Al2Nb (#191)
functional: vdW-DF-cx
volume: 16.3 Å³ per atom